Calculations on brittle cleavage along a (0001) sheet of Fe solutes occupying Ru lattice sites in ruthenium metal (space group No. 194) (3.95 Fe per nm² or 1 per 4 primitive cells of the plane, neutral cell, cut between atomic planes 2.13 Å apart) with RPBE on rescaled r2SCAN geometries (remark: not checked against measurements) yield a relaxed cleavage energy (sum over both faces) of 4.68 J m⁻².